We ran HSE06 on the Ga_As substitutional defect near the Al2O3/In0.5Ga0.5As(001) interface (cation-terminated In0.5Ga0.5As face) (0.7 Å into the In0.5Ga0.5As from interface 2, the lower cation-terminated (001) face of In0.5Ga0.5As against Al2O3, at a site bonded to 2 Ga + 2 In) (remark: one site in one model; a metastable level; includes a wider rearrangement of the stack; the defect moves or rebonds away from this site; not converged with the cell's size; this method missed its lab check) and found that its transition level above valence band of In0.5Ga0.5As (+1/0) is 0.40 eV, its transition level below conduction band of In0.5Ga0.5As (+1/0) is 0.12 eV, its transition level above valence band of amorphous Al2O3 (+1/0) is 2.33 eV and its transition level below conduction band of amorphous Al2O3 (+1/0) is 3.11 eV.